Computed values

With optB88-vdW//r2SCAN+rVV10, we obtain for the reaction AlHMe2 → C2H6Al* + H* (by C-H scission, on the surface's metal atoms; AlHMe2 = hydridodimethylaluminium) on bare (100) face of TiN (1.16 nm² cell) (remark: r2SCAN+rVV10 missed its lab check on barriers) an activation barrier (from the adsorbed state) of 1.84 eV and a transition-state energy (relative to the separated reactants) of -0.47 eV.
With scalar-relativistic r2SCAN, we obtain for a pair of neutral Ca and Mn atoms in vacuum (lowest electronic state found) an energy of the next electron configuration found above the lowest (1 Å apart) of 0.64 eV, an energy of the next electron configuration found above the lowest (1.3 Å apart) of 0.82 eV, an energy of the next electron configuration found above the lowest (1.4 Å apart) of 0.18 eV, an energy of the next electron configuration found above the lowest (1.5 Å apart) of 0.35 eV, an energy of the next electron configuration found above the lowest (1.6 Å apart) of 0.85 eV and an energy of the next electron configuration found above the lowest (1.8 Å apart) of 0.81 eV.
Calculations on an O atom (bonded to 1 In, 1 Ga and 2 Zn at 1.85 to 2.14 Å) in low-density amorphous structure of InGaZnO₄ at 5.53 grams per cubic centimetre (defect-free, quenched sample 3) with LAK on r2SCAN geometries (remark: such values missed their lab check; a learned potential made the glass) yield a quadrupole coupling C_Q of ¹⁷O of -1.89 MHz.
Calculations on gaseous Si(CF3)(OMe)3 with PBE0-D3(BJ) yield a dipole moment of 1.85 D, a HOMO energy of -8.45 eV, a computed HOMO-LUMO gap of 8.31 eV, a zero-point energy of 376.8 kJ/mol, a standard entropy at 298 K of 501 J/(mol K) and a harmonic wavenumber of the strongest infrared band of 1164 cm-1.
With B2GP-PLYP-D3(BJ)//ωB97X-D3(BJ), we obtain for the reaction SiO(g) → Si(g) + O(g) (remark: not checked against measurements) a bond dissociation energy at 0 K of 8.11 eV.
With optB88-vdW//rev-vdW-DF2, we obtain for Ru(cymene)(chd) adsorbed on Ru(0001) precovered with 5.0 H per nm² (1.59 nm² cell, chd: 1,3-cyclohexadiene, cymene: p-cymene) (remark: the same calculation in rev-vdW-DF2 missed its lab check on clean surfaces; the search may have missed a lower arrangement of the layer) an adsorption energy (negative if bound) of -1.67 eV and a change in adsorption energy from the clean surface (positive if weaker) of 0.09 eV.
With optB88-vdW//rev-vdW-DF2, we obtain for the surface reaction BF_ads + H_ads → HF_ads + B_ads on Mo(111) (remark: not checked against measurements) a reaction energy (each species adsorbed separately) of 1.44 eV.
Calculations on an O atom (bonded to 2 Ge at 1.76 to 1.79 Å with an angle of 126°; 0.3 Å into the Ge from the interface) in a stack of nitrided GeO₂/Ge(001) with HSE06 (remark: one small model of the interface) yield an intrinsic-atomic-orbital (IAO) charge of O (ground state) of -0.85 e.